Computed values

According to r²SCAN, AgAl2Au (space group Pm, #6) (1/1 SL) has a theoretical band-gap energy of 0.00 eV.

At the HSE06 level, ordered CaCd0.5Zn0.5SeS (space group Pm, #6) (2/2 SL) shows a V/N of 28.5 Å³ per atom.

At the vdW-DF2 level, As2Fe3Ti2 (space group R3m, #160) (remark: doubtful) shows an average electron effective mass of 3.04 m0.

According to r²SCAN, Cd2K2O4RbTl (space group P4mm, #99) (1/1 SL) has a V/N of 22.3 Å³ per atom.

According to r2SCAN+D3(BJ), a two-dimensional (2D) nanosheet of PSe2Ti2 (bilayer, 180° twist, Se on top of P) has a WF of 5.44 eV.

At the r²SCAN level, ordered AlSe0.5S0.5 (space group Cmmm, #65) (1/1 SL) shows a heat of formation of -0.70 eV per atom.

At the LDA level, chalcopyrite-type CuN2P shows a theoretical band-gap energy of 1.83 eV.

According to r²SCAN, NaBC (space group P63/mmc) (remark: doubtful) has an average electron effective mass of 0.42 m0.

At the SevenNet-l3i5 (machine-learned potential) level, LiCa2CuO4 (space group P4/mmm) shows a V/N of 11.7 Å³ per atom.

According to HSE12, Fe3Co (space group Pmmn) has a net spin moment of 2.59 μ_B/atom. As measured, Fe3Co (phase not stated) has a saturation moment per atom of 2.5 μB (approximate peak value of Fe-Co alloys near this composition).

According to r²SCAN, AlGaMgSe4 (space group P222, #16) (3/3 SL) has a V/N of 25.3 Å³ per atom.

According to HSE06, AgPd2Zn (space group P4/mmm, #123) has a density of electronic states g(E) within roughly 0.4 eV on either side of the Fermi level of 0.196 states/eV per atom.

According to TM, BCRu (space group Pmm2, #25) (1/1 SL) has a heat of formation of 0.34 eV per atom.

According to r²SCAN, MgSeSnTe (space group P6_3mc, #186) has a directionally averaged hole effective mass (harmonic mean) of 0.466 m0.

According to PET-OMAD-S (machine-learned potential), AgHf4HgN2 (space group P-3m1, #164) (2/2 SL) has a Voigt–Reuss–Hill shear modulus of 64.40 GPa, a Hill-averaged Young's modulus of 168.9 GPa, a polycrystalline Poisson's ratio ν (Hill average) of 0.312, a v_L (polycrystal) of 4.137 km s⁻¹, a transverse acoustic velocity v_T in polycrystalline form of 2.163 km s⁻¹ and an elastic-constant Debye temperature T_D of 286.9 K.

According to GW (G₀W₀@HSE06), Al2Cl2SSe (space group Pm, #6) has a theoretical band-gap energy of 5.81 eV.